Calculated properties

* TaMoSi2N5 (space group P-6m2): DFT (r2SCAN) density 6.98 g/cm³, energy above competing phases 67 meV/atom, cohesive energy 6.30 eV/atom, states at Fermi level 0.09 per eV per atom
* SrNiO3 (strontium nickelate) (space group P6_3cm): r2SCAN+U density 5.36 g/cm³, energy above competing phases -49 meV/atom